Computed values

Within HSE06, CsSbTe₂ (space group #160) is found to have a length of lattice vector a of 4.511 Å, a c of 26.80 Å, a density of 5.377 g/cm³, an average nearest-neighbor distance of 3.272 Å, a shortest Te nearest-neighbour distance of 3.092 Å and a d_max from Te to its first coordination shell of 3.095 Å.